DFT-PBEsol run on RuP(100) [Pnma], 11.0 Å thin film finished: mean nearest-neighbor separation = 2.321 Å, distance between the top and bottom atomic planes of the slab = 10.08 Å, minimum distance between any two atoms = 2.274 Å
DFT-PBE run on tetragonal WSi2(100), 6.5 Å thin film finished: WF = 4.9 eV; vs observed: WSi2 (I4/mmm): work function 4.62 eV
DFT-PBEsol run on brookite TiO2(010), 4.6 Å thin film finished: computed minimum vertical band gap = 3.302 eV; vs observed: bulk TiO2 (brookite, Pbca): band gap 3.2 eV (direct)
GW (G0W0 from PBE) run on AlB3N4 [P-43m] finished: computed bandgap energy = 5.1 eV
DFT-PBEsol run on willemite-II Si3N4 [I-43d], point defect C_{N}, sublattice concentration 1/16 finished: cell spin magnetic moment = 0.999 μ_B, largest local magnetic moment (spin contribution) = 0.337 μ_B
SevenNet-l3i5 (machine-learned potential) run on Al3As2Sb [Imm2], (100) surface, 4.1 Å film finished: E_surf = 0.5 J m-2
DFT (r2SCAN) run on Cu5Pt(10-10) [P-3m1], 4.5 Å thin film (remark: doubtful: it includes the strain energy of another functional's geometry) finished: E_surf = 1.8 J m-2
DFT (LDA) run on AlBN2(010) [Pmc21], 15.0 Å thin film finished: electron affinity = 3.4 eV
DFT-PBEsol run on PdRu3 [Pm-3m], (111) surface, 13.1 Å film finished: E_surf = 2.4 J m-2
PBE0@PBE run on AlInN2(110) [I-42d], 8.4 Å thin film finished: computed bandgap energy = 2.6 eV; vs observed: Al0.5In0.5N (alloy, wurtzite, P63mc): optical gap 2.56 eV (film, sputtered on sapphire, degenerate n-type 10^20-10^21 cm-3, Burstein-Moss shifted)
vdW-DF-cx run on V2H [I41/amd], point defect N_{i} (q = 0), supercell of 24 atoms, under hydrogen-rich conditions (remark: doubtful: it includes the strain energy of another functional's geometry) finished: formation energy E_f = -3.4 eV
MACE-MPA-0 (machine-learned potential) run on Ta2W2S3Te4Se [P3m1] (remark: doubtful: it includes the strain energy of another functional's geometry) finished: E_form = -0.5 eV per atom